According to r2SCAN, Ga substituting for Ge in the film of an amorphous Ti0.50(Si,Ge)0.50 contact on Si0.5Ge0.5 (site 1, 5 Ti and 1 Ge neighbors, sample 13) has a volume change on adding the dopant of -1.95 Å³, a remaining energy difference once the dopant is removed of 0.00030 eV and a magnitude of the residual volume change ΔV_res after dopant removal of 0.12 Å³.
According to r2SCAN, Sb_Ge at the a-Ti0.50(Si,Ge)0.50/Si0.5Ge0.5 contact (plane 4, site 5, 3 Ge + 1 Si neighbours, wide sample 6) has a volume change on adding the dopant of 7.75 Å³, a remaining energy difference once the dopant is removed of 0.00043 eV and a magnitude of the residual volume change ΔV_res after dopant removal of 0.031 Å³.
At the r2SCAN level, B for Ge in plane 2 (site 3, with 2 Ge and 2 Si as neighbours) at a contact of amorphous Ti0.62(Si,Ge)0.38 on Si0.5Ge0.5, sample 1 shows a volume change on adding the dopant of -11.5 Å³, a remaining energy difference once the dopant is removed of 7e-05 eV and a magnitude of the residual volume change ΔV_res after dopant removal of 0.0017 Å³.
According to r2SCAN, P_Ge on the film side of the a-Ti0.50(Si,Ge)0.50/Si0.5Ge0.5 contact (sample 4, site 3, neighbors: 4 Ti + 2 Ge + 1 Si) has a volume change on adding the dopant of -1.37 Å³, a remaining energy difference once the dopant is removed of 0.00097 eV and a magnitude of the residual volume change ΔV_res after dopant removal of 0.49 Å³.
According to r2SCAN, substitutional Ga on Si site 1 (4 Si neighbors) in the film of the amorphous Ti0.33Si0.67/Si contact (sample 4) has a volume change on adding the dopant of 3.60 Å³, a remaining energy difference once the dopant is removed of 0.0021 eV and a magnitude of the residual volume change ΔV_res after dopant removal of 0.20 Å³.
According to r2SCAN, a-Ti0.50Si0.50/Si interface model 1 with B_Si in plane 4 (site 1, 4 Si in the first shell) has a volume change on adding the dopant of -12.5 Å³, a remaining energy difference once the dopant is removed of 0.00048 eV and a magnitude of the residual volume change ΔV_res after dopant removal of 0.0081 Å³.
According to r2SCAN, In for Si in plane 2 (site 4, with 1 Ti and 4 Si as neighbours) at a contact of amorphous Ti0.50Si0.50 on Si, sample 4 has a volume change on adding the dopant of 4.51 Å³, a remaining energy difference once the dopant is removed of 0.00051 eV and a magnitude of the residual volume change ΔV_res after dopant removal of 0.092 Å³.
At the r2SCAN level, Se for Si in the film (site 9, with 5 Ti and 1 Si as neighbours) at a contact of amorphous Ti0.50Si0.50 on Si, sample 10 shows a volume change on adding the dopant of 1.62 Å³, a remaining energy difference once the dopant is removed of 0.00038 eV and a magnitude of the residual volume change ΔV_res after dopant removal of 0.028 Å³.
According to r2SCAN, Sn for Si in plane 2 (site 4, with 3 Ti and 3 Si as neighbours) at a contact of amorphous Ti0.50Si0.50 on Si, sample 16 has a volume change on adding the dopant of 9.88 Å³, a remaining energy difference once the dopant is removed of -0.00014 eV and a magnitude of the residual volume change ΔV_res after dopant removal of 0.17 Å³.
According to r2SCAN, a-Ti0.62(Si,Ge)0.38/Si0.5Ge0.5 contact sample #3 with Si-site As (plane 1, site #1, neighbors 3 × Ti, 2 × Ge, 1 × Si) has a volume change on adding the dopant of 2.03 Å³, a remaining energy difference once the dopant is removed of 0.0019 eV and a magnitude of the residual volume change ΔV_res after dopant removal of 0.16 Å³.
At the r2SCAN level, S_Ge at the a-Ti0.50(Si,Ge)0.50/Si0.5Ge0.5 interface (wide sample 2, plane 1, site 7, neighbors: 3 Ti, 1 Ge, 2 Si) shows a volume change on adding the dopant of 4.76 Å³, a remaining energy difference once the dopant is removed of 0.0010 eV and a magnitude of the residual volume change ΔV_res after dopant removal of 0.11 Å³.
According to r2SCAN, As for Si in plane 2 (site 1, with 4 Si as neighbours) at a contact of amorphous Ti0.50Si0.50 on Si, sample 17 has a volume change on adding the dopant of 3.24 Å³, a remaining energy difference once the dopant is removed of 0.00028 eV and a magnitude of the residual volume change ΔV_res after dopant removal of 0.18 Å³.